Computed values

iron oxide Fe2O3 (space group C2/m) by r2SCAN+U+rVV10 -> heat of formation -1.66 eV per atom [observed: Fe2O3 (α, R-3c): formation enthalpy = -824.2 kJ/mol (298 K)]
Cu2Sb-type MnAlGe (space group P4/nmm) by r2SCAN -> heat of formation -0.20 eV per atom